{"compound": "non-crystalline Zn2SiO4", "system": "reaction Si-O + NH3 → Si-NH2 + H-O of one molecule with one Si-O bond, for cleavage of one 1.65 Å bond chosen for its low final-state energy, with attack on Si bound to 4 O and the leaving O bridging 1 Si and 2 Zn at 119° and 123° to the cleaved bond", "method": "transition-state theory on r²SCAN+rVV10", "remark": "not checked against measurements; a learned potential made the glass; other bonds change too; may be several orders of magnitude too high; the search is unsure in glasses with a metal; rough, as the saddle's unstable mode wasn't resolved; no tunnelling or back reaction", "reaction rate per bond at 25 °C in equilibrium with a gas reservoir at 1 bar (log10 of the value in s⁻¹)": -24.7}
{"compound": "non-crystalline Hf2Si2O5N2", "system": "reaction Si-N + H2 → Si-H + H-N of one molecule with one Si-N bond, at one 1.68 Å bond picked for a low transition state, with the attacked Si bonded to 2 O and 2 N, and the leaving N to 2 Si and 1 Hf at angles of 121° and 128° to the bond", "method": "transition-state theory on r²SCAN+rVV10", "remark": "not checked against measurements; a learned potential made the glass; other bonds change too; the search is unsure in glasses with a metal; the attacked bond doesn't fully break; no tunnelling or back reaction", "reaction rate per bond at 400 °C in equilibrium with a gas reservoir at 1 bar (log10 of the value in s⁻¹)": -4.9, "reaction rate per bond at 900 °C in equilibrium with a gas reservoir at 1 bar (log10 of the value in s⁻¹)": -0.2}
{"compound": "amorphous SiO2 of low density", "system": "reaction Si-O + NH3 → Si-NH2 + H-O of one molecule with one Si-O bond, at one 1.61 Å bond picked as typical, with the attacked Si bonded to 4 O, and the leaving O to 2 Si at an angle of 146° to the bond", "method": "transition-state theory on r²SCAN+rVV10", "remark": "not checked against measurements; the glass is a bond-switching model; rough, as the saddle's unstable mode wasn't resolved; no tunnelling or back reaction", "reaction rate per bond at 400 °C in equilibrium with a gas reservoir at 1 bar (log10 of the value in s⁻¹)": -8.0, "reaction rate per bond at 900 °C in equilibrium with a gas reservoir at 1 bar (log10 of the value in s⁻¹)": -2.4}
{"compound": "non-crystalline La2Si2O7", "system": "reaction Si-O + H2S → Si-SH + H-O of one molecule with one Si-O bond, for one 1.61 Å Si–O bond chosen for a low-energy transition state, attacked Si bonded to 4 O, leaving O bonded to 1 Si and 2 La at 99° and 109° to that bond", "method": "transition-state theory on r²SCAN+rVV10", "remark": "not checked against measurements; a learned potential made the glass; other bonds change too; may be several orders of magnitude too high; the search is unsure in glasses with a metal; the attacked bond doesn't fully break; no tunnelling or back reaction", "reaction rate per bond at 25 °C in equilibrium with a gas reservoir at 1 bar (log10 of the value in s⁻¹)": -22.6}
{"compound": "non-crystalline La2Hf2O7", "system": "reaction Hf-O + H2 → Hf-H + H-O of one molecule with one Hf-O bond, at one 2.15 Å bond picked for a low transition state and for a low product, with the attacked Hf bonded to 6 O, and the leaving O to 2 Hf and 2 La at angles of 90°, 123° and 126° to the bond", "method": "transition-state theory on r²SCAN+rVV10", "remark": "not checked against measurements; a learned potential made the glass; other bonds change too; may be several orders of magnitude too high; the search is unsure in glasses with a metal; the energy may include a settling of the glass; no tunnelling or back reaction", "reaction rate per bond at 25 °C in equilibrium with a gas reservoir at 1 bar (log10 of the value in s⁻¹)": -3.2}
{"compound": "non-crystalline InGaZnO4", "system": "reaction In-O + NH3 → In-NH2 + H-O of one molecule with one In-O bond, at one 2.27 Å bond picked for a low product, with the attacked In bonded to 5 O, and the leaving O to 1 Ga, 2 Zn and 1 In at angles of 90°, 95° and 118° to the bond", "method": "transition-state theory on r²SCAN+rVV10", "remark": "not checked against measurements; a learned potential made the glass; other bonds change too; may be several orders of magnitude too high; the search is unsure in glasses with a metal; the attacked bond doesn't fully break; includes a lasting rearrangement of the glass; no tunnelling or back reaction", "reaction rate per bond at 25 °C in equilibrium with a gas reservoir at 1 bar (log10 of the value in s⁻¹)": -23.8}
{"compound": "hydrogenated a-Si containing 10 atomic percent hydrogen (represented by H12Si108)", "system": "reaction Si-H + HCl → Si-Cl + H2 of one molecule with one Si-H bond, one 1.49 Å target bond screened for a low TS, attacked Si coordinated by H (1.49 Å), Si (2.40 Å), Si (2.44 Å) and Si (2.47 Å), leaving H coordinated by 1 Si", "method": "transition-state theory on r²SCAN+rVV10", "remark": "not checked against measurements; a learned potential made the glass; other bonds change too; some cells of the glass have a lower form; the highest of 2 saddles; a higher saddle may lie on the way; no tunnelling or back reaction", "reaction rate per bond at 400 °C in equilibrium with a gas reservoir at 1 bar (log10 of the value in s⁻¹)": 1.1, "reaction rate per bond at 900 °C in equilibrium with a gas reservoir at 1 bar (log10 of the value in s⁻¹)": 3.3}
{"compound": "non-crystalline MgSiO3", "system": "reaction Mg-O + NH3 → Mg-NH2 + H-O of one molecule with one Mg-O bond, single 1.91 Å bond chosen for low ETS, 5 O around the attacked Mg, 1 Si and 2 Mg around the leaving O, whose other bonds make 88° and 170° with this one", "method": "transition-state theory on r²SCAN+rVV10", "remark": "not checked against measurements; a learned potential made the glass; other bonds change too; may be several orders of magnitude too high; the search is unsure in glasses with a metal; the attacked bond doesn't fully break; no tunnelling or back reaction", "reaction rate per bond at 25 °C in equilibrium with a gas reservoir at 1 bar (log10 of the value in s⁻¹)": -6.3}